## cubic TiTaRe₂ (Fm3̄m, No. 225)
r2SCAN results
elastic shear modulus: 125 GPa
tensile modulus: 325 GPa

## alpha-Ti (P63/mmc), (20-23) surface
r2SCAN+rVV10 results
surface formation energy: 2.36 J m⁻²
measured: Ti (P63/mmc): mean surface energy = 1.7 J/m²

## triclinic Ca₁₆Ge₁₅SiO₄₈ (P1̄, No. 2)
r2SCANh results
computed band gap with SOC: 3.87 eV
calculated density: 5.15 g cm⁻³
E_hull (compound itself excluded from the hull): 75 meV/atom

## cubic La₃₂N₃₁S (Pm3̄m, No. 221)
r2SCAN results
calculated density: 6.76 g cm⁻³
E_hull (compound itself excluded from the hull): 16 meV/atom
cohesion energy: 5.88 eV atom⁻¹
DOS at the Fermi level: 0.08 per eV per atom

## tetragonal BeGeP₂ (1 1 6) surface (I4̄2d, No. 122)
r2SCAN+rVV10 results
surface formation energy: 1.38 J m⁻²

## tetragonal CuHg₂AlS₄ (I4̄, No. 82)
the study of doping limits (r2SCAN+rVV10, against HSE06's band edges) results
n-type doping limit below the conduction band minimum: 0.19 eV
p-type Fermi-level pinning energy above the valence-band maximum: 0.32 eV
lesser of the p-type doping limit above EV and the n-type doping limit below EC: 0.19 eV

## orthorhombic CaRhBi (Pnma, No. 62)
r2SCAN results
elastic shear modulus: 27 GPa
tensile modulus: 72 GPa

## monoclinic Cr₅S₈ (C2/m, No. 12)
r2SCAN results
compression modulus: 70 GPa

## tetragonal Mg₂₈CdZn₂SnO₃₂ (I4/mmm, No. 139)
r2SCANh results
computed energy band gap: 2.42 eV

## ThCr2Si2-type BaRh₂As₂ (0 0 1) surface (I4/mmm, No. 139)
the study of adsorption in HSE06 (starting from r2SCAN's structures) results
HSE06 adsorption energy of H: 0.53 eV
CO adsorption energy (HSE06): -0.389 eV
HSE06 adsorption energy of H relative to that of CO: 0.92 eV

## rhombohedral TiZn₄ (R3̄m, No. 166)
r2SCAN+rVV10 results
largest atomic magnetic moment: 0.61 μ_B
Js: 0.00 T
Fermi-level spin polarization magnitude: 0.00 %
energy change from FM to the most stable non-FM ordering: -10 meV per magnetic atom

## orthorhombic ScPtCu₂ (Pmmn, No. 59), slab: large
RPBE results
remark: +2.63 eV on another face
RPBE-calculated adsorption energy E_ads for OOH: 2.17 eV

## monoclinic Zn₂Ni₃SnO₈ (C2/m, No. 12)
r2SCAN results
elastic shear modulus: 69 GPa
tensile modulus: 185 GPa

## monoclinic HfGe₂O₆ (C2/c, No. 15)
derived from HSE06, and from the study of self-trapping (r2SCAN, with the carrier's self-interaction removed), with any spin-orbit correction results
computed electron polaron level relative to the valence band maximum, with any spin-orbit correction to Eg: 3.50 eV

## monoclinic K₂Nb₃F₉ (C2/m, No. 12)
r2SCAN+rVV10 results
formation energy: -3.06 eV atom⁻¹

## cubic Ta₆ReAu (Pm3̄, No. 200)
r2SCAN+rVV10 results
calculated density: 17.68 g cm⁻³
E_hull (compound itself excluded from the hull): 25 meV/atom
cohesion energy: 7.92 eV atom⁻¹
DOS at the Fermi level: 0.62 per eV per atom